Computed values

Be migration by the vacancy mechanism in Ni2Al3 (P-3m1) (on Al's site, paired with a vacancy of Al) was studied in RPBE on r²SCAN geometries (remark: the same calculation in r2SCAN missed its lab check; an upper bound), where its diffusion activation energy at constant vacancy concentration equals 0.99 eV.
the formation of GeH$_2$BrSiBr$_3$ from SiBr$_4$ and GeH$_2$ via gas-phase insertion was studied in PW6B95-D3(BJ)//ωB97X-D3(BJ) (remark: the same calculation in ωB97M-V missed its lab check on activation energies), where its enthalpy of activation at 298 K (singlet pathway, from separated reactants) equals -13.5 kJ mol⁻¹.
HfO$_2$:(Sc,H) in the polar Pca2₁ phase, 3.12% cation-site Sc and 1.56% anion-site H (unstressed, one Hf$_{31}$ScO$_{63}$H SQS, +P to −P along the lowest unconstrained path located, 32 f.u. switched) was studied in r²SCAN+rVV10 (remark: not checked against measurements), where its ferroelectric switching barrier equals 59.4 meV per formula unit.
An O atom (bonded to 3 Ga at 1.82 to 1.98 Å) (the higher in coupling of 2 such) in amorphous Ga$_2$O$_3$ (sample 5, generated by quenching, no defect introduced) was studied in LAK on r²SCAN geometries (remark: such values missed their lab check; a learned potential made the glass; the sign means little, as η is near 1), where its oxygen-17 quadrupolar coupling C_Q equals 4.91 MHz.